C9H6OS (space group No. 7) | r²SCAN+rVV10 shifted to the HSE06 gap | photon energy at which the direct absorption coefficient reaches 1 μm⁻¹ 3.53 eV | calculated absorption edge offset above Eg 0.00 eV | photon energy at which the direct absorption coefficient reaches 10 μm⁻¹ 3.66 eV | 589 nm absorption coefficient due to k-conserving transitions 0.00 per μm | photovoltaic efficiency limit of a 0.5 μm film from direct optical transitions 1.1 %
AuSc3Zn2 (space group No. 164) | r²SCAN (remark: metallic, and in good metals electrons carry most of the heat) | ratio of bulk modulus to shear modulus 2.05 | longitudinal sound velocity 4.74 km/s | shear wave velocity 2.58 km/s | Debye-averaged speed of sound 2.88 km/s | Debye temp. 322 K | minimum phonon thermal conductivity 0.78 W m-1 K-1